First-principles data

## monoclinic hafnia, Y–Ta complex (YHf–TaHf), charge +1, spin 1/2, about C1 symmetry, nucleus: Y with 7 O at 2.16 to 2.37 Å, part of the defect, 2.37 Å from the atom with the most spin
r²SCAN on HSE06 geometries results
net unpaired spin inside the atomic Voronoi polyhedron: -0.004 electrons

## diamond cubic Si (Fd-3m), Pt on Si's site next to Se on Si's site, charge +1, spin 1/2, about C1 symmetry, nucleus: Pt with 3 Si at 2.32 to 2.34 Å and 1 Se at 2.52 Å, part of the defect and with the most spin
DD-PBE0 on HSE06 geometries results
remark: sensitive to the k-mesh
net unpaired spin inside the atomic Voronoi polyhedron: 0.222 electrons

## 4H-silicon carbide, pair made of a Si vacancy defect and a vanadium substitutional on Si, 4H polytype, charge -1, spin 1, on the hexagonal site of Si and the quasi-cubic site of Si, about Cs symmetry, nucleus: Si with 4 C at 1.84 to 1.90 Å, 1.84 Å from the atom with the most spin, mean of 2 alike
r²SCAN on HSE06 geometries results
net unpaired spin inside the atomic Voronoi polyhedron: 0.007 electrons

## monoclinic ZrO2 (P21/c), Sc on Zr's site next to Y on Zr's site, charge -1, spin 1/2, about C1 symmetry, nucleus: Y with 7 O at 2.16 to 2.36 Å, part of the defect, 2.36 Å from the atom with the most spin
PBEsol on HSE06 geometries results
remark: this charge is never the stable one
net unpaired spin inside the atomic Voronoi polyhedron: -0.005 electrons

## cubic gallium(III) arsenide, vacancy–Sn complex (VGa–SnGa), charge 0, spin 1, about Cs symmetry, nucleus: As with 3 Ga at 2.44 to 2.46 Å, 3.71 Å from the atom with the most spin, mean of 2 alike
HSE06 results
remark: probably depends on the cell's size
net unpaired spin inside the atomic Voronoi polyhedron: 0.337 electrons
net s-electron spin within the atom's projector augmented-wave sphere: 0.020 electrons
p contribution to the site's PAW-sphere spin magnetisation: 0.172 electrons